Computed values

* 4H-carborundum (P6₃mc, #186), C(Si)–Ga(Si) pair, 4H polytype, charge state 0, point group Cs: PBEsol at r²SCAN's lattice shortest C–C bond length at the defect 1.611 angstrom